First-principles data

HSE06 hybrid DFT predicts that Ta4Al5 [I4/mmm] has a density of states within about 0.2 eV of the Fermi energy of 0.284 states/eV per atom.

HSE06 hybrid DFT predicts that Co2AlSi(110) surface [P4/mmm] (15.2 Å film) has a density of states within about 0.2 eV of the Fermi energy of 0.245 states/eV per atom.

HSE06 hybrid DFT gives YScInAl(110) surface [F-43m] (7.5 Å film) a density of states within about 0.2 eV of the Fermi energy of 0.758 states/eV per atom.

r2SCAN+rVV10 predicts that Ta4CoP(101) surface [P4/mcc] (3.8 Å film) has a density of states within about 0.2 eV of the Fermi energy of 0.921 states/eV per atom.

r2SCAN+SOC gives ScZr4N5(110) surface [I4/m] (20.3 Å film) a density of states within about 0.2 eV of the Fermi energy of 0.279 states/eV per atom.

vdW-DF-cx predicts that Sc2As [P4/nmm] has a density of states within about 0.2 eV of the Fermi energy of 0.791 states/eV per atom.

r2SCAN+D3(BJ) gives orthorhombic CV2(001) surface (5.0 Å film) a density of states within about 0.2 eV of the Fermi energy of 0.623 states/eV per atom.

r2SCAN meta-GGA predicts that ordered Ba0.75Ca0.25 [P4/mmm] has a density of states within about 0.2 eV of the Fermi energy of 1.446 states/eV per atom.